ScCsO₂ (R3̄m, #166) | r2SCAN | bulk modulus B_0 102 GPa
Mg3As2 (I-42d) | r2SCAN+rVV10 | bulk modulus B_0 53 GPa
AlReGe (P4/nmm, #129) | r2SCAN | bulk modulus B_0 206 GPa
YB (R3̄m, #166) | r2SCAN+D4 | bulk modulus B_0 84 GPa
Zn₃Hg₃Se₄S₂ (I4̄2d, #122) | r2SCAN+rVV10 | bulk modulus B_0 64 GPa
Al₂Te₃ (aluminium telluride) (Cc, #9) | r2SCAN+rVV10 | bulk modulus B_0 31 GPa
Al₂Zn₃GeSe₈ (P4̄, #81) | r2SCAN+rVV10 | bulk modulus B_0 49 GPa
AlMg₂Sr₂LiN₄ (P2₁/c, #14) | r2SCAN | bulk modulus B_0 96 GPa
LiSc4Zn5 (C2/m) | r2SCAN | bulk modulus B_0 72 GPa
Mo₂Mn₃NiN₆ (R3m, #160) | r2SCAN | bulk modulus B_0 249 GPa
Sc₂LiPSe₂ (P3̄m1, #164) | r2SCAN+rVV10 | bulk modulus B_0 65 GPa
Sc2Ta3Hg2C4 (R-3m) | r2SCAN | bulk modulus B_0 154 GPa